Computed values

Compound	Space group	Case	Theory	Average nearest-neighbor distance [Å]	Slab thickness between the outermost nuclei [Å]	Minimum interatomic distance [Å]
Cu$_{2}$GaBS$_{4}$ (100)	I$\bar{4}$	12.7 Å film	PBEsol	2.030	12.84	1.801